compound, space group, system, theory, remark, result
wurtzite-derived beta-copper gallium oxide, -, "In_{Ga} defect, doped with 12.5% indium", DFT (r2SCAN), -, unit-cell edge length a 5.422 Å; unit-cell edge length b 6.502 Å; cell parameter along the c axis 5.468 Å; mean distance between the dopant and its 4 nearest neighbours 2.079 Å; change in cell volume per atom 2.374 %
Hf9Zr6PSe20Te9, P31m, -, r2SCAN+D3(BJ), -, unit-cell edge length a 6.602 Å; cell parameter along the c axis 32.01 Å
W8Ta, I4/mmm, -, DFT (r2SCAN), -, unit-cell edge length a 9.545 Å; cell parameter along the c axis 3.180 Å
Ga8TeSe3S4, Pm, -, r2SCAN+D3(BJ), -, unit-cell edge length a 6.412 Å; unit-cell edge length b 3.712 Å; cell parameter along the c axis 15.95 Å
BaTiO3 (barium titanate), C2221, "Se_{O} defect (site 3 of 5), sublattice concentration 1/18", DFT (r2SCAN), -, unit-cell edge length a 5.909 Å; unit-cell edge length b 10.04 Å; cell parameter along the c axis 14.44 Å; mean distance between the dopant and its 2 nearest neighbours 2.586 Å; change in cell volume per atom 7.206 %
In5FeLa, P4/mmm, -, DFT (r2SCAN), not the ground state, unit-cell edge length a 4.703 Å; cell parameter along the c axis 7.724 Å
HfVSi2O7, C2, -, DFT (r2SCAN), -, unit-cell edge length a 6.534 Å; unit-cell edge length b 8.485 Å; cell parameter along the c axis 4.715 Å
Pd4Te5S3, P3m1, -, r2SCAN+rVV10, -, unit-cell edge length a 3.891 Å; cell parameter along the c axis 19.84 Å
Al6Fe5, Immm, -, DFT-PBEsol, -, unit-cell edge length a 3.977 Å; unit-cell edge length b 5.870 Å; cell parameter along the c axis 11.81 Å; ρ 5.315 g/cm³; mean nearest-neighbour (NN) spacing 2.426 Å; closest atom–atom distance 2.415 Å
A15 AuTi3, -, "Co_{Au} defect, doped with 12.5% cobalt", DFT (r2SCAN), -, unit-cell edge length a 5.063 Å; mean distance between the dopant and its 12 nearest neighbours 2.763 Å; change in cell volume per atom -1.290 %
PdLi2TeO6, R3, "As_{Te} defect, sublattice concentration 1/4", DFT (r2SCAN), -, unit-cell edge length a 5.087 Å; cell parameter along the c axis 14.22 Å; mean distance between the dopant and its 6 nearest neighbours 1.840 Å; change in cell volume per atom -1.809 %
YLaNa2Se4, P2/m, "Sb_{Se} defect (next to 1 La, 3 Na and 2 Y), sublattice concentration 1/16", DFT (r2SCAN), -, unit-cell edge length a 7.403 Å; unit-cell edge length b 4.274 Å; cell parameter along the c axis 7.386 Å; mean distance between the dopant and its 6 nearest neighbours 3.132 Å; change in cell volume per atom 1.516 %